First-principles data

| formula | symmetry | functional | density of states within about 0.4 eV of the Fermi energy [states/eV per atom] |
|---|---|---|---|
| MnGa6 | Cmcm | r2SCAN meta-GGA | 0.290 |